amorphous In-Zn oxide (In:Zn = 1:3), Zn atom (bonded to 4 O; 3.17 Å from the defect) at an O vacancy holding one H (charge +1; as H on metal; the missing O was bonded to 1 In and 3 Zn; nearest metals Zn at 1.7 Å, Zn at 2.2 Å, In at 2.2 Å, Zn at 2.5 Å and Zn at 3.2 Å) by HSE06 on r2SCAN geometries (remark: such values missed their lab check; a learned potential made the glass) → ⁶⁷Zn NMR quadrupolar coupling parameter C_Q 30.2 MHz
amorphous In-Zn-O with In:Zn = 1:5, Zn atom (bonded to 5 O; to 4 O without the defect; 3.73 Å from the defect) at interstitial H (charge +1; as a hydroxyl; nearest metals Zn at 2.3 Å, Zn at 2.4 Å, Zn at 2.5 Å, Zn at 2.5 Å and Zn at 2.8 Å) by HSE06 on r2SCAN geometries (remark: such values missed their lab check; a learned potential made the glass) → ⁶⁷Zn NMR quadrupolar coupling parameter C_Q -24.6 MHz
amorphous Ga-Zn oxide (Ga:Zn = 1:2), Zn atom (bonded to 4 O; 2.52 Å from the defect) at interstitial H (charge +1; as a hydroxyl; nearest metals Zn at 2.3 Å, Zn at 2.5 Å, Ga at 2.6 Å, Zn at 2.8 Å and Ga at 2.9 Å) by HSE06 on r2SCAN geometries (remark: such values missed their lab check; a learned potential made the glass; includes a lasting rearrangement of the glass) → ⁶⁷Zn NMR quadrupolar coupling parameter C_Q -12.7 MHz
amorphous Ga-Zn-O with Ga:Zn = 1:5, Zn atom (bonded to 5 O at 1.88 to 2.36 Å), melt-quench model no. 4, without defects by LAK on r2SCAN geometries (remark: such values missed their lab check; a learned potential made the glass) → ⁶⁷Zn NMR quadrupolar coupling parameter C_Q -39.3 MHz